Computed values

| Formula | Case | Method | Remark | ⁸⁷Sr hyperfine principal value A_1 (ordered by increasing magnitude) [MHz] | ⁸⁷Sr principal hyperfine coupling constant of intermediate magnitude [MHz] | ⁸⁷Sr A-tensor principal value A_3 (ordered by increasing magnitude) [MHz] |
|---|---|---|---|---|---|---|
| antiferrodistortive SrTiO3 | Al_{Ti} center, charge +1, spin 1, about C1 symmetry, nucleus: Sr with 12 O at 2.66 to 2.86 Å, 2.84 Å from the atom with the most spin | HSE | some of the distortion may be the host's own; the isotropic part lacks core polarization | 2.81 | 3.20 | 3.40 |